DFT results

Within RPBE, an O(Al)2 dangling-bond defect near the a-Al₂O₃/ML-WSe₂ interface (1.3 Å into the amorphous Al2O3 from interface 1, total charge 0, reaction: O-H + H′2 → O-H′ + HH′) (remark: one path at one site in one model; not checked against measurements) is found to have an energy of the initial state relative to the neutral passivated site alone and H2 in the gas of 0.79 eV, an energy of the transition state relative to the neutral passivated site alone and H2 in the gas of 1.60 eV and an energy of the final state relative to the neutral passivated site alone and H2 in the gas of 0.79 eV.
a V_O + SH complex near the a-SiO₂/a-InGaZnO₄ interface (0.8 Å into the a-InGaZnO₄ from interface 1) was studied in DFT-HSE06 (remark: one site in one model; the passivant doesn't stay bonded at the defect; includes a wider rearrangement of the stack; not checked against measurements), where its binding energy (positive if bound) relative to a free SH radical (charge +1 before and after) equals 4.43 eV.
An F atom (bonded to H, and to Al of the surface) of intact adsorbed HF on AlN(0001) with 3/4 ML of F (1 ML = one per top-layer Al atom) (1.00 nm⁻² coverage) was studied in PBEsol ΔSCF on r2SCAN+rVV10 geometries (remark: not checked against measurements; the slab has an unscreened polarization field; partly dissociated, with a bond stretched by over 18%; a bond of the surface opens), where its core-level F 1s binding-energy shift (relative to F bonded to H in gaseous HF) equals -1.41 eV.
Within DFT-r2SCAN, an O atom (neighbours Ga at 1.85 Å (which has 4 O), Ga at 1.92 Å (4 O), Ga at 2.06 Å (4 O); 2.32 Å from the defect) at an O vacancy holding one H (charge +1; as H on metal; the missing O was bonded to 3 Ga and 1 Zn; nearest metals Ga at 1.8 Å, Ga at 2.0 Å, Ga at 2.4 Å, Zn at 2.6 Å and Ga at 3.6 Å) in amorphous oxide with a metal composition of In:Ga:Zn = 1:4:1 (remark: such values missed their lab check; a learned potential made the glass) is found to have a quadrupole coupling C_Q of ¹⁷O of 6.13 MHz and a field-gradient asymmetry η of 0.62.